Calculated properties

Ni3Al (trinickel aluminide) (Pm-3m, #221), Br trapped at a vacancy of Al
functional: r²SCAN+rVV10 on rescaled r²SCAN geometries
remark: not checked against measurements; run without spin, though r2SCAN would give the crystal moments; the small cell strains the interstitial, raising its energy
log10 of the vacancy concentration per host atom required to trap 50% of the Br at 100 °C: -76.0
log10 of the vacancy concentration per host atom required to trap 50% of the Br at 400 °C: -42.7
log10 of the vacancy concentration per host atom required to trap 50% of the Br at 800 °C: -27.3

VSi2 (vanadium disilicide) (P6222, #180), Br trapped at a vacancy of Si
functional: RPBE on rescaled r²SCAN geometries
remark: not checked against measurements; the lowest interstitial has a host atom off its site, which may take a high barrier to reach; in the undisturbed crystal it would dissolve less, bind to vacancies much more strongly and perhaps move faster
log10 of the vacancy concentration per host atom required to trap 50% of the Br at 100 °C: -84.5
log10 of the vacancy concentration per host atom required to trap 50% of the Br at 400 °C: -46.8
log10 of the vacancy concentration per host atom required to trap 50% of the Br at 800 °C: -29.2

TaN (tantalum nitride) (P-6m2, #187), Br trapped at a vacancy of Ta
functional: r²SCAN+rVV10 on rescaled r²SCAN geometries
remark: not checked against measurements; the small cell strains the interstitial, raising its energy
log10 of the vacancy concentration per host atom required to trap 50% of the Br at 100 °C: -102.3
log10 of the vacancy concentration per host atom required to trap 50% of the Br at 400 °C: -56.9
log10 of the vacancy concentration per host atom required to trap 50% of the Br at 800 °C: -35.8

RhSi (rhodium silicide) (Pnma, #62), Br trapped at a vacancy of Rh
functional: RPBE on rescaled r²SCAN geometries
remark: not checked against measurements; the lowest interstitial has a host atom off its site, which may take a high barrier to reach; the small cell strains the interstitial, raising its energy
log10 of the vacancy concentration per host atom required to trap 50% of the Br at 100 °C: -45.5
log10 of the vacancy concentration per host atom required to trap 50% of the Br at 400 °C: -25.1
log10 of the vacancy concentration per host atom required to trap 50% of the Br at 800 °C: -15.6